DFT results

With GGA-PBEsol, we obtain for a Fe-for-Ni substitution (Fe_Ni) in Ir2CoNiAl4 (P4/mmm, no. 123) (site fraction 1/4) a density of electronic states g(E) within roughly 0.4 eV on either side of the Fermi level of 0.397 states/eV per atom, a spin polarisation in the vicinity of the Fermi level of 6.74 %, a total spin magnetic moment of the cell of 1.762 μB and a largest single-site spin moment (m_max) of 0.396 μB. Calculations on the neutral C vacancy (V_C) in Ti3SiCN (P-3m1, no. 164) (48-atom supercell) with HSE yield a density of electronic states g(E) within roughly 0.4 eV on either side of the Fermi level of 0.295 states/eV per atom. With GGA-PBEsol, we obtain for a B-for-C substitution (B_C) (next to 6 Ti) in Ti3TaC2As2 (P3m1, no. 156) (site fraction 1/8) a density of electronic states g(E) within roughly 0.4 eV on either side of the Fermi level of 0.463 states/eV per atom. Calculations on As substituting for Bi in Sc2BiS (R-3m) (1 in 7) with HISS yield a density of electronic states g(E) within roughly 0.4 eV on either side of the Fermi level of 0.344 states/eV per atom. Calculations on ScZrS (P4/nmm, no. 129) with r²SCAN yield a density of electronic states g(E) within roughly 0.4 eV on either side of the Fermi level of 0.761 states/eV per atom. With GGA-PBEsol, we obtain for a Cu-for-Mg substitution (Cu_Mg) (13-fold site) in Mg6CoSn2 (P-62m, no. 189) (site fraction 1/18) a density of electronic states g(E) within roughly 0.4 eV on either side of the Fermi level of 0.481 states/eV per atom. Calculations on a P-for-N substitution (P_N) in Hf2InN (R-3m, no. 166) (site fraction 1/7) with GGA-PBEsol yield a density of electronic states g(E) within roughly 0.4 eV on either side of the Fermi level of 0.378 states/eV per atom. Calculations on Sc2Rh5B2Si (P4/mbm, no. 127) with AM05 yield a density of electronic states g(E) within roughly 0.4 eV on either side of the Fermi level of 0.276 states/eV per atom.